Computed values

r2SCAN+rVV10 run on InBiSr2Te5 (Cmc2_1) finished: E_form = -1.09 eV per atom
r2SCAN+U run on Mn2SiF8 (C2/m) finished: E_form = -3.15 eV per atom
r2SCAN meta-GGA run on Rh6RuCr3 (P2_1/m) finished: E_form = -0.11 eV per atom
r2SCAN+rVV10 run on Sn2Ca5Sb6 (Pbam) finished: E_form = -0.85 eV per atom